Calculated properties

compound  case  functional  remark  result
amorphous In-Ga-Zn-O (In:Ga:Zn = 10:1:1)  metal atom (of those within 4 Å) whose 1s level changes most at an O vacancy (charge +2)  HSE06 on r2SCAN geometries  such values missed their lab check, which had only other elements; a learned potential made the glass; some sites aren't minima in HSE06; some sites include a lasting rearrangement of the glass  ¹¹⁵In C_Q magnitude (mean of 26 In sites) 287 MHz; unsigned quadrupolar coupling C_Q of the ¹¹⁵In nucleus, lowest value among 26 sites where the species is In 68 MHz; largest absolute ¹¹⁵In quadrupole coupling constant C_Q among 26 sites where the atom is In 578 MHz; ¹¹⁵In NQCC (C_Q) magnitude scatter (1σ, N = 26 In sites) 120 MHz; mean abs(C_Q) of ¹¹⁵In bonded to 4 O (5 sites) 414 MHz; mean abs(C_Q) of ¹¹⁵In bonded to 5 O (19 sites) 270 MHz
amorphous In-Ga-Zn-O (In:Ga:Zn = 2:2:1)  metal with a share of the trapped electrons at interstitial H (charge -1; with two electrons trapped on metals)  DFT (r2SCAN)  such values missed their lab check, which had only other elements; a learned potential made the glass; some sites may ionize in a larger cell; some sites aren't minima in HSE06; some sites include a lasting rearrangement of the glass; most sites are probably less stable than at charge +1  ¹¹⁵In C_Q magnitude (mean of 40 In sites) 264 MHz; unsigned quadrupolar coupling C_Q of the ¹¹⁵In nucleus, lowest value among 40 sites where the species is In 114 MHz; largest absolute ¹¹⁵In quadrupole coupling constant C_Q among 40 sites where the atom is In 468 MHz; ¹¹⁵In NQCC (C_Q) magnitude scatter (1σ, N = 40 In sites) 83 MHz; mean abs(C_Q) of ¹¹⁵In bonded to 4 O (19 sites) 268 MHz
amorphous In-Ga-Zn-O (In:Ga:Zn = 1:1:4)  metal with a share of the trapped electrons at an O vacancy holding one H (charge -1; with two electrons trapped on metals)  DFT (r2SCAN)  such values missed their lab check, which had only other elements; a learned potential made the glass; most sites may ionize in a larger cell; some sites include a lasting rearrangement of the glass; most sites are probably less stable than at charge +1  ¹¹⁵In C_Q magnitude (mean of 15 In sites) 252 MHz; unsigned quadrupolar coupling C_Q of the ¹¹⁵In nucleus, lowest value among 15 sites where the species is In 123 MHz; largest absolute ¹¹⁵In quadrupole coupling constant C_Q among 15 sites where the atom is In 470 MHz; ¹¹⁵In NQCC (C_Q) magnitude scatter (1σ, N = 15 In sites) 93 MHz; mean abs(C_Q) of ¹¹⁵In bonded to 3 O (5 sites) 253 MHz; mean abs(C_Q) of ¹¹⁵In bonded to 4 O (7 sites) 218 MHz
amorphous In-Ga-Zn-O (In:Ga:Zn = 3:1:1)  metal with a share of the trapped electrons at interstitial H (charge -1; with two electrons trapped on metals)  DFT (r2SCAN)  such values missed their lab check, which had only other elements; a learned potential made the glass; most sites may ionize in a larger cell; some sites aren't minima in HSE06; most sites include a lasting rearrangement of the glass; most sites are probably less stable than at charge +1  mean abs(C_Q) of ¹¹⁵In bonded to 5 O (9 sites) 184 MHz
amorphous InGaZnO<sub>4</sub> cooled from the melt at 3 K/ps  metal with a share of the trapped electrons at an O vacancy (charge 0)  DFT (r2SCAN)  such values missed their lab check, which had only other elements; a learned potential made the glass; some sites may ionize in a larger cell; some sites include a lasting rearrangement of the glass  mean abs(C_Q) of ¹¹⁵In bonded to 5 O (9 sites) 214 MHz
amorphous In-Ga-Zn-O (In:Ga:Zn = 2:1:2)  metal with a share of the trapped electrons at an O vacancy holding one H (charge -1; with two electrons trapped on metals)  HSE06 on r2SCAN geometries  such values missed their lab check, which had only other elements; a learned potential made the glass; most sites may ionize in a larger cell; some sites aren't minima in HSE06; some sites include a lasting rearrangement of the glass; most sites are probably less stable than at charge +1  site-averaged ¹¹⁵In quadrupolar coupling magnitude abs(C_Q) over 3 sites bonded to 4 O and 1 H 241 MHz; mean abs(C_Q) of ¹¹⁵In bonded to 5 O (5 sites) 261 MHz
amorphous In-Ga-Zn-O (In:Ga:Zn = 2:1:1)  metal with a share of the trapped electrons at an O vacancy (charge 0)  LAK on r2SCAN geometries  such values missed their lab check, which had only other elements; a learned potential made the glass; some sites may ionize in a larger cell; some sites include a lasting rearrangement of the glass  ¹¹⁵In C_Q magnitude (mean of 35 In sites) 243 MHz; unsigned quadrupolar coupling C_Q of the ¹¹⁵In nucleus, lowest value among 35 sites where the species is In 124 MHz; largest absolute ¹¹⁵In quadrupole coupling constant C_Q among 35 sites where the atom is In 412 MHz; ¹¹⁵In NQCC (C_Q) magnitude scatter (1σ, N = 35 In sites) 79 MHz; mean abs(C_Q) of ¹¹⁵In bonded to 4 O (20 sites) 244 MHz
amorphous In-Ga oxide (In:Ga = 3:1)  nearest metal to an H on metal at an O vacancy holding one H (charge -1; with two electrons trapped on metals)  DFT (r2SCAN)  such values missed their lab check, which had only other elements; a learned potential made the glass; most sites may ionize in a larger cell; some sites aren't minima in HSE06; most sites are probably less stable than at charge +1  ¹¹⁵In C_Q magnitude (mean of 7 In sites) 298 MHz; unsigned quadrupolar coupling C_Q of the ¹¹⁵In nucleus, lowest value among 7 sites where the species is In 77 MHz; largest absolute ¹¹⁵In quadrupole coupling constant C_Q among 7 sites where the atom is In 600 MHz; ¹¹⁵In NQCC (C_Q) magnitude scatter (1σ, N = 7 In sites) 167 MHz; site-averaged ¹¹⁵In quadrupolar coupling magnitude abs(C_Q) over 3 sites bonded to 4 O and 1 H 311 MHz; site-averaged ¹¹⁵In quadrupolar coupling magnitude abs(C_Q) over 4 sites bonded to 5 O and 1 H 288 MHz
amorphous In-Ga oxide (In:Ga = 1:2)  metal with a share of the trapped electrons at an O vacancy holding one H (charge -1; with two electrons trapped on metals)  HSE06 on r2SCAN geometries  such values missed their lab check, which had only other elements; a learned potential made the glass; some sites may ionize in a larger cell; some sites aren't minima in HSE06; some sites include a lasting rearrangement of the glass; most sites are probably less stable than at charge +1  mean abs(C_Q) of ¹¹⁵In bonded to 5 O (6 sites) 265 MHz
amorphous In<sub>2</sub>O<sub>3</sub>  metal atom (of those within 4 Å) whose 1s level changes most at interstitial H (charge +1)  DFT (r2SCAN)  such values missed their lab check, which had only other elements; a learned potential made the glass; some sites aren't minima in HSE06; some sites include a lasting rearrangement of the glass  ¹¹⁵In C_Q magnitude (mean of 29 In sites) 209 MHz; unsigned quadrupolar coupling C_Q of the ¹¹⁵In nucleus, lowest value among 29 sites where the species is In 81 MHz; largest absolute ¹¹⁵In quadrupole coupling constant C_Q among 29 sites where the atom is In 311 MHz; ¹¹⁵In NQCC (C_Q) magnitude scatter (1σ, N = 29 In sites) 55 MHz; mean abs(C_Q) of ¹¹⁵In bonded to 5 O (13 sites) 224 MHz; mean abs(C_Q) of ¹¹⁵In bonded to 6 O (14 sites) 192 MHz
amorphous In-Ga oxide (In:Ga = 1:5)  metal with a share of the trapped electrons at interstitial H (charge -1; with two electrons trapped on metals)  LAK on r2SCAN geometries  such values missed their lab check, which had only other elements; a learned potential made the glass; some sites may ionize in a larger cell; most sites include a lasting rearrangement of the glass; most sites are probably less stable than at charge +1  ¹¹⁵In C_Q magnitude (mean of 23 In sites) 337 MHz; unsigned quadrupolar coupling C_Q of the ¹¹⁵In nucleus, lowest value among 23 sites where the species is In 189 MHz; largest absolute ¹¹⁵In quadrupole coupling constant C_Q among 23 sites where the atom is In 488 MHz; ¹¹⁵In NQCC (C_Q) magnitude scatter (1σ, N = 23 In sites) 68 MHz; mean abs(C_Q) of ¹¹⁵In bonded to 3 O (3 sites) 343 MHz; mean abs(C_Q) of ¹¹⁵In bonded to 4 O (16 sites) 350 MHz
amorphous In-Ga-Zn oxide (In:Ga:Zn = 4:1:1)  metal with a share of the trapped electrons at an O vacancy holding one H (charge -1; with two electrons trapped on metals)  DFT (r2SCAN)  such values missed their lab check, which had only other elements; a learned potential made the glass; most sites may ionize in a larger cell; some sites aren't minima in HSE06; some sites include a lasting rearrangement of the glass; most sites are probably less stable than at charge +1  ¹¹⁵In C_Q magnitude (mean of 33 In sites) 239 MHz; unsigned quadrupolar coupling C_Q of the ¹¹⁵In nucleus, lowest value among 33 sites where the species is In 109 MHz; largest absolute ¹¹⁵In quadrupole coupling constant C_Q among 33 sites where the atom is In 405 MHz; ¹¹⁵In NQCC (C_Q) magnitude scatter (1σ, N = 33 In sites) 66 MHz; mean abs(C_Q) of ¹¹⁵In bonded to 3 O (5 sites) 253 MHz; mean abs(C_Q) of ¹¹⁵In bonded to 4 O (18 sites) 248 MHz
amorphous In-Ga oxide (In:Ga = 1:1)  metal atom (of those within 4 Å) whose 1s level changes most at interstitial H (charge +1)  LAK on r2SCAN geometries  such values missed their lab check, which had only other elements; a learned potential made the glass; some sites include a lasting rearrangement of the glass  ¹¹⁵In C_Q magnitude (mean of 19 In sites) 215 MHz; unsigned quadrupolar coupling C_Q of the ¹¹⁵In nucleus, lowest value among 19 sites where the species is In 67 MHz; largest absolute ¹¹⁵In quadrupole coupling constant C_Q among 19 sites where the atom is In 338 MHz; ¹¹⁵In NQCC (C_Q) magnitude scatter (1σ, N = 19 In sites) 75 MHz; mean abs(C_Q) of ¹¹⁵In bonded to 5 O (13 sites) 227 MHz; mean abs(C_Q) of ¹¹⁵In bonded to 6 O (5 sites) 166 MHz